DFT results

HSE06 run on BiSbGa2O6 (space group Cm, no. 8) (remark: doubtful: the cell and its end members may not have kept one structure) finished: energy of mixing from BiGaO3 and SbGaO3 in the Cm structure = 6.124 meV/atom